Computed values

PBEsol + Boltzmann transport predicts that Ta2AlC MAX phase in P63/mmc (remark: the same calculation in r2SCAN missed its lab check) has a phonon-limited electrical resistivity along a at 295 K of 9.60 μΩ cm, a c-axis phonon-limited resistivity at 295 K of 47.2 μΩ cm and a direction-averaged phonon-limited resistivity at 295 K of 13.1 μΩ cm.
rev-vdW-DF2 with spin-orbit coupling predicts that a stack of α-In2Se3-type Ga2Se3 (fourfold side up), α-In2Se3-type Ga2Se3 (fourfold side down) and α-In2Se3-type Ga2Se3 (fourfold side up) (bottom to top) in AcBbA BcCaB CbAaC stacking (sites labeled bottom to top, uppercase for anions and lowercase for cations) (remark: not checked against measurements) has a valence band edge position E<sub>V</sub> relative to E<sub>vac</sub> above the slab (at 0.33 of the path from Γ to M) of -4.991 eV, a projected weight of the highest-energy valence band state on layer 1 from the bottom of 1 %, a projected weight of the highest-energy valence band state on layer 2 from the bottom of 74 %, a projected weight of the highest-energy valence band state on layer 3 from the bottom of 25 %, an E<sub>CBM</sub>(Γ) − E<sub>vac</sub> (top side) of -4.402 eV and a fraction of the CBM state localized on layer 1 from the bottom of 32 %.
r²SCAN ΔSCF on r²SCAN+rVV10 geometries gives a C atom (in CH3; bonded to 3 H, and to Si of the surface) of reacted AlMe2Cl (split into CH3AlCl (on Si) and CH3 (on Si)) on bare Si(100), with buckled dimers (p(2×2)) (coverage 0.85 per nm²) (remark: its lab check passed, but had no case like this; other products may be lower) a C 1s core-level binding energy (CLBE, from the surface's pre-adsorption vacuum level, aligned to one measured peak) of 288.72 eV.
scalar-relativistic CCSD(T) predicts that the F–Fe pair (neutral atoms, isolated) (lowest-energy state found, zero impact parameter, as a function of c.m. collision energy) (remark: not checked against measurements) has a distance of closest approach at 1000 eV of 0.3918 angstrom and a distance of closest approach at 3000 eV of 0.2454 angstrom.